DFT results

Crystal, Symmetry, Case, Theory, Remark, Conduction band minimum below the vacuum level [eV]
La2ScInO6, P21/c, "(010) surface, 8.5 Å film", LDA, -, 3.42
tetragonal YLF (101), -, d_slab = 9.3 Å, BEEF-vdW, doubtful: the cell's symmetry or starting geometry may have kept it from a lower structure, 2.20
Ag1 Cu1 In2 S4 (100), I-42m, d_slab = 14.1 Å, vdW-DF3-opt2, -, 5.67
Br6 Hg2 Na1 Rb1 (11-20), R-3, d_slab = 14.2 Å, r²SCAN, "doubtful: the cells may differ in a second way, such as a distortion that only some of them made, so their differences needn't come from the stated change", 4.24
Hg1 Pb1 Sr1 (11-20), P63mc, d_slab = 7.5 Å, HSE06, -, 3.53
NaO, P63/mmc, "(11-20) surface, 3.7 Å film", PBEsol, doubtful: two programs disagree under PBEsol, 1.08
RbNa2SbO4, I-42m, "(100) surface, 11.9 Å film", HSE12s, -, 3.15
triclinic copper tungstate (110), P-1, d_slab = 10.3 Å, HSE06, not the ground state, 5.08
tantalum dioxide (110), I41/a, d_slab = 6.8 Å, HSE06, -, 3.39
MgSc2MnO6, R-3, "(11-20) surface, 7.9 Å film", PBEsol, -, 4.39
As2 In3 P1 (100), Imm2, d_slab = 8.5 Å, LDA, -, 4.22
tritin tetroxide, P21/c, "2D slab, 1L", HSEsol, -, 2.24
LiMgN, F-43m, "(110) surface, 8.8 Å film", LDA, -, 2.97
Cd1 F6 Hf1, -, "(001)-cut slab, t ≈ 8 Å, outermost F atoms replaced with H", HSE06, -, 3.73
As2 Ba1 Hf1 (11-20), R-3m, d_slab = 8.0 Å, HISS+SOC, -, 2.82
Br1 H1 S1 Tl2 (100), P21/m, d_slab = 18.0 Å, r²SCAN+rVV10+SOC, -, 3.19
Ag2 Ge1 Hg1 S1 Se3 (010), Cm, d_slab = 16.6 Å, WC, -, 5.07
Bi2 I2 S1 Se1, -, "Te on the I site (site 2 of 2) in a sheet, 1 out of 12", r²SCAN, doubtful, 6.06
At2 Pb1, R-3m, "2D slab, 3L", HSE06, -, 3.78
barium chromate (100), Pnma, d_slab = 13.5 Å, r²SCAN+rVV10+SOC, -, 3.00
AlSiP3, Pnma, "(100) surface, 11.7 Å film", MS0, "doubtful: the cells may differ in a second way, such as a distortion that only some of them made, so their differences needn't come from the stated change", 4.92
Bi1 Br1 Mg1 S2 (100), C2/m, d_slab = 18.9 Å, rMS-RPBEl, -, 3.73
Cd1 Ge1 S4 Tl2 (100), I-42m, d_slab = 11.5 Å, r²SCAN, -, 4.75
Mo4 S5 Se2 Te1, -, "neutral Se monovacancy (site 2 of 2) in a sheet, 36 atoms/cell", r²SCAN, doubtful, 4.39